First-principles data

Crystal	Space group	System	Theory	Elastic-constant Debye temperature T_D [K]
BCuS4Zn2	I-4	-	DFT (PBEsol)	431.8
Ni5Sb	Cmmm	-	DFT (PBEsol)	409.5
Li2Nb2Se3S	P3m1	-	DFT-LDA	402.9
thallium cadmium indium chloride TlCdInCl6	P312	-	DFT (PBEsol)	143.5
Pt2CuZn	P4/mmm	-	HSE06 hybrid DFT	287.0
intermetallic Ca2Tl3Al	Cm	-	DFT (PBEsol)	164.3
lithium yttrium scandium selenide Li2YScSe4	P2/m	-	DFT (PBEsol)	308.6
Mg2SnSiO6	C2/m	-	PET-OMAD-S (machine-learned potential)	524.7
scandium monoselenide	P63/mmc	-	r2SCAN meta-GGA	392.1
intermetallic Ir2ZnAl	P4/mmm	-	rev-vdW-DF2	383.0
ZrSnO4	P21/c	-	r2SCAN meta-GGA	570.5
GaGeSb	P-3m1	-	DFT (PBEsol)	263.1
MoCu	P4/mmm	-	r2SCAN meta-GGA	334.5
intermetallic Mg2PtPd	P4/mmm	-	HSE12s	327.1
BeCdGe2P4	I-4	-	DFT (PBEsol)	418.1
La2SSe3Tl2	P3m1	-	DFT (PBEsol)	181.3
Sc2InO	R-3m	-	DFT (PBEsol)	467.7
yttrium silver silicide YAgSi	P-6m2	-	DFT (PBEsol)	357.7
intermetallic YAgCu	I4mm	-	HSE06 hybrid DFT	253.7
strontium lead tin telluride SrPb2SnTe4	P4/mmm	-	HSE06 hybrid DFT	190.0
alpha-CdSO4	Pmn21	at 2 GPa	DFT (PBEsol)	359.4
NaBeAs	P4/nmm	-	HSE06 hybrid DFT	399.7
In4NPAs2	Amm2	-	PET-MAD-S 1.6 (machine-learned potential)	261.1
zirconium tantalum nitride Zr3TaN4	Pmm2	-	DFT (PBEsol)	616.5